DFT results

- wurtzite AlN in P63mc, Ga on Al's site next to Hf on Al's site, charge 0, spin 1/2, about C1 symmetry, nucleus: Al with 4 N at 1.87 to 1.90 Å, 5.33 Å from the atom with the most spin: PBEsol on HSE06 geometries (remark: the isotropic part lacks core polarization) isotropic ²⁷Al HFCC 32.4 MHz, b(²⁷Al) = (A_∥ − A_iso)/2 1.01 MHz